DFT results

* TaVCo6 in Cmmm, No. 65: r²SCAN (remark: doubtful) DOS within ~0.2 eV of EF 0.908 states/eV per atom, spin polarization near the Fermi level -62.34 %, largest single-site spin moment (m_max) 1.523 μB
* Nb5Mo3 in P4/mmm, No. 123: WC DOS within ~0.2 eV of EF 0.742 states/eV per atom